First-principles data

GGA-PBE run on SnTiHf2O8 [P-42m] finished: frequency of the lowest Γ-point optical mode (negative values denote imaginary frequencies) = 39.32 cm^-1, relative permittivity ε_r (electronic contribution, averaged over directions) = 5.541, n_∞ (orientational average) = 2.354, extraordinary minus ordinary refractive index = 0.107
PET-OMat-S (machine-learned potential) run on Fe3CoNi [Fmm2] finished: frequency of the lowest Γ-point optical mode (negative values denote imaginary frequencies) = 47.04 cm^-1
rigid-ion Morse (force field) run on Sn2CaBaO6 [P4/mmm] finished: frequency of the lowest Γ-point optical mode (negative values denote imaginary frequencies) = -42.34 cm^-1
optB88-vdW run on h-Al2Ti, +2.4% uniaxial strain along [100] finished: frequency of the lowest Γ-point optical mode (negative values denote imaginary frequencies) = 189.9 cm^-1